First-principles data

crystal, space group, system, theory, energy above the non-magnetic state per 24-atom cell [eV]
tantalum(IV) carbide (TaC), "Fm3̄m, No. 225", "free-standing wire, 1.04 nm across and running along [110],, 24 atoms per repeat, as Ta12C12, in a competing spin state with moments of up to 0.11 μB that sum to 0.19 μB", r2SCAN, 0.00